{"compound": "conversion of surface-bound CH₃OH to surface-bound CH₃O and one H adatom on Ru(0001) with acac preadsorbed at an areal density of 2.5 nm⁻²", "system": "1.59 nm² cell, acac: acetylacetonate", "method": "rev-vdW-DF2", "remark": "this method missed its lab check on clean surfaces' barriers; the clean surface's cell may differ in width", "transition-state energy relative to that on the clean surface, both referenced to the gas phase [eV]": -0.21}
{"compound": "the reaction Al(N(CH3)2)3* → Al(N(CH3)2)2* + N(CH3)2* on Al/Ni-terminated NiAl(110) precovered with 4.3 N(CH3)2 per nm²", "system": "1.64 nm² cell", "method": "rev-vdW-DF2", "remark": "this method missed its lab check on clean surfaces' barriers; the barrier may be far too high, as the path may not begin at the reactant's lowest pose; the saddle has no imaginary mode on a rigid slab; the layer rearranges into a higher form than its reference, and a lower one may exist; the search may have missed a lower arrangement of the layer; it binds differently on the clean surface", "transition-state energy relative to that on the clean surface, both referenced to the gas phase [eV]": 3.63}
{"compound": "SiCl₂* → SiCl* + Cl* on C-precovered, Si-terminated Mo₃Si(110) (8.9 C/nm²)", "system": "slab area 1.35 × 10⁻¹⁴ cm² per cell", "method": "optB88-vdW//rev-vdW-DF2", "remark": "the same calculation in rev-vdW-DF2 missed its lab check on clean surfaces' barriers; the saddle has no imaginary mode on a rigid slab; the surface itself rearranges; may include a further rebuilding of the surface", "transition-state energy relative to that on the clean surface, both referenced to the gas phase [eV]": 0.32}
{"compound": "reaction Ir(C2H4)2(Cp)* → Ir(cyclo[CCHCHCHCH])(C2H4)2* + H* on Ir(211) precovered with 7.7 NH per nm²", "system": "slab area 1.82 × 10⁻¹⁴ cm² per cell", "method": "RPBE//rev-vdW-DF2", "remark": "it binds differently on the clean surface; the top lies below the separated reactants or products", "transition-state energy relative to that on the clean surface, both referenced to the gas phase [eV]": 2.27}
{"compound": "Si₃H₈* + Br* → SiH₃SiH₂SiH₂* + HBr* on Si-terminated NbSi₂(10-12) with a Br precoverage of 6.5 per nm²", "system": "slab area 1.53 × 10⁻¹⁴ cm² per cell", "method": "rev-vdW-DF2", "remark": "this method missed its lab check on clean surfaces' barriers; the surface itself rearranges; the layer rearranges into a higher form than its reference, and a lower one may exist; only an estimate, as no saddle converged; it binds differently on the clean surface; the clean surface's value is doubtful", "transition-state energy relative to that on the clean surface, both referenced to the gas phase [eV]": 2.52}
{"compound": "the reaction RhCl(PF3)2* → Rh(PF3)2* + Cl* on Rh(211) precovered with 7.9 O per nm²", "system": "1.78 nm² cell", "method": "r2SCAN+rVV10//rev-vdW-DF2", "remark": "the same calculation in rev-vdW-DF2 missed its lab check on clean surfaces' barriers; the barrier may be far too high, as the path may not begin at the reactant's lowest pose; the saddle has no imaginary mode on a rigid slab; the layer rearranges into a higher form than its reference, and a lower one may exist; the slab's lower magnetic state isn't used; the clean surface's value is doubtful", "transition-state energy relative to that on the clean surface, both referenced to the gas phase [eV]": 2.11}
{"compound": "HCOOH(ads) → HCOO(ads) + H(ads) on Mo(110) at a (CH₃)₃CN precoverage of 2.9 nm⁻²", "system": "slab area 1.75 × 10⁻¹⁴ cm² per cell", "method": "optB88-vdW//rev-vdW-DF2", "remark": "the same calculation in rev-vdW-DF2 missed its lab check on clean surfaces' barriers; the clean surface's cell may differ in width", "transition-state energy relative to that on the clean surface, both referenced to the gas phase [eV]": 0.20}
{"compound": "reaction Ni(CH2CHCH2)(Cp)* → Ni(CH2CHCH2)* + (Cp)* on Si-terminated NiSi2(111) precovered with 2.6 N(CH3)2 per nm²", "system": "slab area 1.15 × 10⁻¹⁴ cm² per cell", "method": "RPBE//rev-vdW-DF2", "remark": "the clean surface's value is doubtful; it binds differently on the clean surface", "transition-state energy relative to that on the clean surface, both referenced to the gas phase [eV]": 1.30}
{"compound": "the reaction Ni(CH2CHCH2)2* → Ni(CH2CHCH2)(CH2CCH2)* + H* on Ni-terminated δ-Ni2Si(100) (axes b < a < c) precovered with 4.8 I per nm²", "system": "1.05 nm² cell", "method": "optB88-vdW//rev-vdW-DF2", "remark": "the same calculation in rev-vdW-DF2 missed its lab check on clean surfaces' barriers; the barrier may be too high, as the path starts above the reactants' lowest state; the layer rearranges into a higher form than its reference, and a lower one may exist; it binds differently on the clean surface", "transition-state energy relative to that on the clean surface, both referenced to the gas phase [eV]": 2.44}
{"compound": "reaction Al(CH3)3* → Al(CH3)2* + CH3* on Al/Sc-terminated Al3Sc(111) precovered with 2.5 (MeCp) per nm²", "system": "slab area 2.03 × 10⁻¹⁴ cm² per cell", "method": "RPBE//rev-vdW-DF2", "remark": "the surface itself rearranges; the layer rearranges into a higher form than its reference, and a lower one may exist; may include a further rebuilding of the surface; it binds differently on the clean surface; the clean surface's cell may differ in width", "transition-state energy relative to that on the clean surface, both referenced to the gas phase [eV]": 1.43}
{"compound": "the reaction Mo(N(CH3)2)4* → Mo(CH3NCH2)(N(CH3)2)3* + H* on Si-terminated tetragonal MoSi2(112) precovered with 19.4 Mo per nm²", "system": "1.65 nm² cell", "method": "r2SCAN+rVV10//rev-vdW-DF2", "remark": "the same calculation in rev-vdW-DF2 missed its lab check on clean surfaces' barriers; the clean surface was searched harder than the layer; the clean surface's value is doubtful", "transition-state energy relative to that on the clean surface, both referenced to the gas phase [eV]": -3.20}
{"compound": "the reaction SiH2Cl2* → SiHCl2* + H* on Si-terminated tetragonal WSi2(112) precovered with 9.6 CO per nm²", "system": "1.24 nm² cell", "method": "optB88-vdW//rev-vdW-DF2", "remark": "the same calculation in rev-vdW-DF2 missed its lab check on clean surfaces' barriers; the layer has a lower arrangement that the search missed; the surface itself rearranges; counts from the reactant's rearranged layer; the top may be too high, as its layer is in a higher form than the reactant's; the search may have missed a lower arrangement of the layer; may include a further rebuilding of the surface; the layer is metastable; only an estimate, as no saddle converged; it binds differently on the clean surface", "transition-state energy relative to that on the clean surface, both referenced to the gas phase [eV]": 1.74}